BiSb₂Te in R3m, #160 was studied in r2SCAN+rVV10, where its bulk elastic modulus equals 58 GPa.

Within r2SCAN+rVV10, MgCoGa₂ in I4/mmm, #139 is found to have a bulk elastic modulus of 90 GPa.

Ca2SnGeTe4 in Pm was studied in r2SCAN+rVV10, where its bulk elastic modulus equals 35 GPa.

Within DFT (r2SCAN), ReRuOsB₆ in P3̄m1, #164 is found to have a bulk elastic modulus of 338 GPa.